Simulation summary

dangling bond on a Ge atom back-bonded to three Ge atoms, with H added, near the interface between Al2O3 and Ge(001), bottom interface Ge(001)/Al2O3, no. 2, 0.5 Å on the Ge side by r2SCAN meta-GGA (remark: one site in one model; this method missed its lab check) -> germanium-hydrogen bond length, charge state 0 1.516 Å, harmonic Ge-H stretch wavenumber, charge state 0 2152 cm-1, anharmonic Ge-H stretch wavenumber, charge state 0 2073 cm-1, harmonic ω(Ge-D) at charge state 0 1532 cm-1, ν_anh(Ge-D), charge 0 1493 cm-1